Within GGA-PBEsol, Sc₃AlO₆ (Pm) (remark: doubtful) is found to have a conduction-band effective mass of 0.92 mₑ.

A freestanding sheet of InS (uniaxial ΔL/L_0 = +3.2% along the in-plane direction orthogonal to a shortest lattice vector) was studied in r2SCAN meta-GGA, where its conduction-band effective mass equals 0.24 mₑ.

SnCSi2O8 (C2) (at 6 GPa) was studied in GGA-PBE, where its conduction-band effective mass equals 0.59 mₑ.

Within r2SCAN meta-GGA, thortveitite-type Cd2As2O7 (C2/m) is found to have a conduction-band effective mass of 0.29 mₑ.

Within PBE+U, TiGeO₄ (F-43m) (with the lattice vectors of SiGeO₄) is found to have a conduction-band effective mass of 0.74 mₑ.

Within GGA-PBEsol, ordered Hf₀.₅Ti₀.₅O₂ (R-3m) (at a pressure of 5 GPa) is found to have a conduction-band effective mass of 0.92 mₑ.

Within PBE+D3, ordered In₀.₇₅Ga₀.₂₅Se₀.₇₅S₀.₂₅ (P3m1) (-1.5% biaxial strain parallel to (0001)) is found to have a conduction-band effective mass of 0.11 mₑ.

InGaO₃ (R32) (-1% biaxial strain parallel to (11-20)) was studied in GGA-PBE, where its conduction-band effective mass equals 0.17 mₑ.

Within TASK, ScInN2 (P3m1) (at 5 GPa) is found to have a conduction-band effective mass of 0.24 mₑ.

ordered Mg₀.₄Cd₀.₂Zn₀.₄O (R3m) ([11-20] axis strained uniaxially by +1%) was studied in GGA-PBE, where its conduction-band effective mass equals 0.21 mₑ.

Within MS2, h-BN (sheared by +5.4% between the [1-100] and [11-20] axes) is found to have a conduction-band effective mass of 0.55 mₑ.

Within GGA-PBE, GaAl2N3 (P3m1) (+1% biaxial strain in the (0001) plane) is found to have a conduction-band effective mass of 0.27 mₑ.